At the a mean-field microkinetic model on RPBE//rev-vdW-DF2 (worse than guessing on published processes) level, thermally driven ALD of Mo on Mo(110) with molybdenum 2,4-pentanedionate, Mo(C5H7O2)3, followed by (CH3)3CNH2 (doses: 10 Pa for 2 s then 100 Pa for 10 s, with 5 s purges, acac: acetylacetonate) (remark: this model missed its lab check; the precursor already loosens a ligand as it lands; the model has no sink for the precursor's carbon, so any that stays limits growth; no growth of Mo, with solid C favoured; that may be false, as this functional puts deposition too far uphill) shows a net number of Mo atoms deposited per unit area per cycle at 300 °C of 0.00 atoms/nm².